Simulation summary

We ran r2SCAN+rVV10 on Ga9Ni2Sc3 (space group Immm) and found that its mass per unit volume is 6.62 g/cm^3, its ΔE vs. competing phases is 27 meV atom⁻¹, its E_coh is 4.11 eV per atom and its density of states at the Fermi level is 0.35 per eV per atom. We ran HSE06 on yavapaiite-type BaGe(PO4)2 (space group C2/m) and found that its calculated VBM–CBM gap is 6.63 eV.